At the transition-state theory on rev-vdW-DF2//r2SCAN+rVV10 level, the reaction [C2H2N3]* + Ru(tmm)(CO)3 → [C2H2N3]Ru(tmm)(CO)2* + CO (Ru(tmm)(CO)3 = tricarbonyl(trimethylenemethane)ruthenium) at a full inhibitor layer of 1,2,4-triazole (bound by triazole → C2H2N3* + ½ H2; 5.4 per nm²), less one molecule per cell, on clean copper (111) surface (1.48 nm² cell, gas at 10 Pa) (remark: not checked against measurements; with estimated vibrations) shows a Arrhenius activation energy of desorption of the gaseous product (250 °C) of 0.25 eV and a log10 of the rate constant of desorption of the gaseous product in s⁻¹ (250 °C) of 12.1.
According to transition-state theory on r2SCAN+rVV10, the reaction MoCl5 → MoCl4* + Cl* at a full inhibitor layer of pinacolborane (bound by HBpin → BC6H12O2* + ½ H2; 2.7 per nm²), less one molecule per cell, on clean tungsten (110) surface (1.48 nm² cell, gas at 10 Pa) (remark: not checked against measurements; from a constrained structure, not a true saddle; with estimated vibrations) has a Arrhenius activation energy of the reaction from the adsorbed state (400 °C) of 0.61 eV, a log10 of the prefactor of the reaction from the adsorbed state in s⁻¹ (400 °C) of 13.2, a log10 of the rate constant of the reaction from the adsorbed state in s⁻¹ (400 °C) of 8.7 and a log10 of the reaction probability per collision (400 °C) of 0.0.
According to transition-state theory on HSE06-D3(BJ)//r2SCAN+rVV10, MoO2Cl2 adsorbed on a full inhibitor layer of bis(dimethylamino)dimethylsilane (bound by SiMe2(NMe2)2 + H* → SiC4H12N* + C2H7N; 1.7 per nm²) on a-HfO<sub>2</sub> slab with 6.7 surface OH per nm² (1.19 nm² cell) (remark: not checked against measurements; one patch of a glass that a learned potential made; with estimated vibrations) has a Arrhenius activation energy of molecular desorption (400 °C) of 1.67 eV, a log10 of the rate constant of molecular desorption in s⁻¹ (250 °C) of 1.8, a log10 of the rate constant of molecular desorption in s⁻¹ (400 °C) of 5.4 and a log10 of the rate constant of molecular desorption in s⁻¹ (550 °C) of 7.7.
According to optB88-vdW//r2SCAN+rVV10, the reaction CoCp(CO)2 → Co(C5H5)(CO)* + CO (CoCp(CO)2 = dicarbonyl(cyclopentadienyl)cobalt) at a full inhibitor layer of acetic acid (bound by AcOH + OH* → C2H3O2* + H2O; 3.4 per nm²) on a-SiO<sub>2</sub> slab with 4.1 surface OH per nm² (1.45 nm² cell) (remark: not checked against measurements; one patch of a glass that a learned potential made; the slab has a lower form) has a reaction energy (from the separated reactants to the adsorbed products) of 1.51 eV and a reaction energy (from the separated reactants to the separated products) of 1.72 eV.
According to optB88-vdW//r2SCAN+rVV10, bis(cyclopentadienyl)cobalt adsorbed on a full inhibitor layer of (dimethylamino)trimethylsilane (bound by SiMe3(NMe2) → SiC5H14N* + ½ H2; 1.9 per nm²) on clean ruthenium (0001) surface (1.57 nm² cell) (remark: not checked against measurements) has a molecular adsorption energy (negative if bound) of -0.75 eV.
According to optB88-vdW//r2SCAN+rVV10, the reaction Ru(cymene)(chd) → Ru(chd)* + cymene* (Ru(cymene)(chd) = (1,3-cyclohexadiene)(p-cymene)ruthenium) at a full inhibitor layer of acetic acid (bound by AcOH → C2H3O2* + ½ H2; 5.6 per nm²), less one molecule per cell, on bare TiN(100) slab (1.78 nm² cell) (remark: not checked against measurements; from a constrained structure, not a true saddle) has a transition-state energy (relative to the separated reactants) of 3.80 eV, an activation barrier (from the adsorbed state) of 5.06 eV and a shift of the transition-state energy by the inhibitor (inhibited less uninhibited surface, each at its best site) of 4.17 eV.